ScTi3In3 in P63/m, (10-11) surface, 7.8 Å film by HISS (remark: doubtful: it includes the strain energy of another functional's geometry) → surface formation energy 1.50 J m-2